Calculated properties

## NbSeTe, isolated sheet
DFT-PBEsol results
near-Fermi-level density of states (DOS, window half-width ≈ 0.2 eV): 0.960 states/eV per atom

## SnSiSe4 [Cmmm, no. 65], on the lattice of SnGeSe4
DFT-PBE results
near-Fermi-level density of states (DOS, window half-width ≈ 0.2 eV): 0.379 states/eV per atom

## Zr3TaC4 [Pm-3m, no. 221]
optB88-vdW results
near-Fermi-level density of states (DOS, window half-width ≈ 0.2 eV): 0.205 states/eV per atom

## NbSe2, isolated sheet, +0.75% biaxial strain in its plane
DFT-PBE results
near-Fermi-level density of states (DOS, window half-width ≈ 0.2 eV): 0.921 states/eV per atom
strain energy E_s: 1.152 meV per atom
mean in-plane stress (σ_xx + σ_yy)/2 (negative in compression): 0.876 N/m

## TiNbCN [R3m, no. 160]
DFT-PBE results
near-Fermi-level density of states (DOS, window half-width ≈ 0.2 eV): 0.353 states/eV per atom
⟨v_F⟩: 6.135 10⁵ m/s
isotropically averaged Drude plasma energy: 6.354 eV
free-carrier plasma energy in the ab plane: 6.955 eV
ω_p ∥ c: 4.936 eV
mean ρ_0 × λ over crystal directions: 8.548 10⁻¹⁶ Ω m²

## InGaSe2 [P4/mmm, no. 123]
WC+SOC results
near-Fermi-level density of states (DOS, window half-width ≈ 0.2 eV): 0.426 states/eV per atom

## Ga2CO [P3m1], at 10 GPa
DFT-PBE results
near-Fermi-level density of states (DOS, window half-width ≈ 0.2 eV): 0.120 states/eV per atom

## InAlO3 [Pm-3m, no. 221]
revTPSS results
near-Fermi-level density of states (DOS, window half-width ≈ 0.2 eV): 0.219 states/eV per atom